First-principles data

When cubic Ca48GaGe7O64 (space group Fm-3m) is calculated with r2SCAN, the mass density is 3.52 g/cc, the formation energy with respect to competing phases is 76 meV atom⁻¹, the E_coh is 5.54 eV atom⁻¹ and the electronic density of states at the Fermi level N(EF) is 0.22 per eV per atom. We ran r2SCAN+U on triclinic Sr16BiCo7Nb8O48 (space group P-1) and found that its mass density is 5.79 g/cc. We ran r2SCAN on La6UO12 (space group R-3) and found that its mass density is 6.62 g/cc, its formation energy with respect to competing phases is -54 meV atom⁻¹ and its E_coh is 7.06 eV atom⁻¹. When cubic Cu8H (space group Fm-3m) (NM calculation) is calculated with r2SCAN, the mass density is 8.97 g/cc, the E_coh is 3.67 eV atom⁻¹ and the electronic density of states at the Fermi level N(EF) is 0.254 per eV per atom. We ran r2SCAN+rVV10 on tetragonal AgIn5Se4S4 (space group P-42m) and found that its mass density is 4.98 g/cc, its formation energy with respect to competing phases is 36 meV atom⁻¹ and its E_coh is 3.45 eV atom⁻¹. When Cr3Si-type Nb3Rh is calculated with r2SCAN, the mass density is 9.29 g/cc, the formation energy with respect to competing phases is -28 meV atom⁻¹, the E_coh is 6.50 eV atom⁻¹ and the electronic density of states at the Fermi level N(EF) is 0.56 per eV per atom. When orthorhombic Zr3Tc (space group Immm) is calculated with r2SCAN, the mass density is 7.49 g/cc, the formation energy with respect to competing phases is 4 meV atom⁻¹, the E_coh is 6.07 eV atom⁻¹ and the electronic density of states at the Fermi level N(EF) is 0.84 per eV per atom. When hexagonal V2PdC (space group P63/mmc) is calculated with r2SCAN, the mass density is 7.80 g/cc, the formation energy with respect to competing phases is 23 meV atom⁻¹, the E_coh is 5.75 eV atom⁻¹ and the electronic density of states at the Fermi level N(EF) is 0.75 per eV per atom. We ran r2SCAN on YScFe4 (space group F-43m) and found that its mass density is 6.33 g/cc, its formation energy with respect to competing phases is 46 meV atom⁻¹, its E_coh is 4.51 eV atom⁻¹ and its electronic density of states at the Fermi level N(EF) is 1.06 per eV per atom. When trigonal AgV2Se4 (space group P3m1) is calculated with r2SCAN+rVV10, the mass density is 6.26 g/cc, the formation energy with respect to competing phases is 77 meV atom⁻¹, the E_coh is 4.09 eV atom⁻¹ and the electronic density of states at the Fermi level N(EF) is 0.29 per eV per atom. When tetragonal SrAu6 (space group I4/mmm) is calculated with r2SCAN, the mass density is 14.89 g/cc, the formation energy with respect to competing phases is 20 meV atom⁻¹, the E_coh is 3.58 eV atom⁻¹ and the electronic density of states at the Fermi level N(EF) is 0.31 per eV per atom. We ran r2SCAN on orthorhombic CaCoC2 (space group Amm2) and found that its mass density is 4.06 g/cc, its formation energy with respect to competing phases is 57 meV atom⁻¹, its E_coh is 5.63 eV atom⁻¹ and its electronic density of states at the Fermi level N(EF) is 0.12 per eV per atom. We ran r2SCAN on tetragonal NaCeFe4As4 (space group P4/mmm) and found that its mass density is 6.01 g/cc, its formation energy with respect to competing phases is 32 meV atom⁻¹, its E_coh is 4.01 eV atom⁻¹ and its electronic density of states at the Fermi level N(EF) is 0.27 per eV per atom. When triclinic SiTeS (space group P-1) is calculated with r2SCAN+rVV10, the mass density is 3.48 g/cc and the E_coh is 3.84 eV atom⁻¹. We ran r2SCAN+rVV10 on AgCd2InS4 (space group Cm) and found that its mass density is 4.85 g/cc, its formation energy with respect to competing phases is 27 meV atom⁻¹ and its E_coh is 3.23 eV atom⁻¹. We ran r2SCAN on tetragonal NiIr2 (space group I4/mmm) and found that its mass density is 18.80 g/cc, its formation energy with respect to competing phases is 55 meV atom⁻¹, its E_coh is 6.26 eV atom⁻¹ and its electronic density of states at the Fermi level N(EF) is 1.00 per eV per atom. When La4B2N5 (space group C2/m) is calculated with r2SCAN, the mass density is 6.53 g/cc, the formation energy with respect to competing phases is -1 meV atom⁻¹, the E_coh is 6.26 eV atom⁻¹ and the electronic density of states at the Fermi level N(EF) is 0.11 per eV per atom. We ran r2SCAN on KSbP2S6 (space group P21) and found that its mass density is 2.69 g/cc, its formation energy with respect to competing phases is -25 meV atom⁻¹ and its E_coh is 3.36 eV atom⁻¹. When 2H-molybdenum sulfide selenide is calculated with optB86b-vdW, the mass density is 5.99 g/cc and the formation energy with respect to competing phases is 5 meV atom⁻¹. When rhombohedral Ca2Mg2Ga15 (space group R-3m) is calculated with r2SCAN, the mass density is 5.34 g/cc, the E_coh is 2.79 eV atom⁻¹ and the electronic density of states at the Fermi level N(EF) is 0.322 per eV per atom. We ran r2SCAN on Li2CuO2 (space group C2/m) and found that its mass density is 3.98 g/cc, its formation energy with respect to competing phases is 31 meV atom⁻¹ and its E_coh is 4.07 eV atom⁻¹. As measured, Li2CuO2 (Immm) has a density of 3.68 g/cm³ (single crystal, X-ray diffraction). We ran B3LYP on triclinic Ba7ScW8O32 (space group P1) and found that its mass density is 6.00 g/cc and its formation energy with respect to competing phases is 67 meV atom⁻¹. When Cu2CdSnS4 (space group I-4) is calculated with r2SCAN+rVV10, the mass density is 4.83 g/cc, the formation energy with respect to competing phases is 11 meV atom⁻¹ and the E_coh is 3.69 eV atom⁻¹. Experiment gives Cu2CdSnS4 (tetragonal, I-42m) a density of 4.75 g/cm³ (experimental). We ran r2SCAN on NiGaGe (space group F-43m) and found that its mass density is 7.51 g/cc, its formation energy with respect to competing phases is 30 meV atom⁻¹, its E_coh is 4.06 eV atom⁻¹ and its electronic density of states at the Fermi level N(EF) is 0.33 per eV per atom.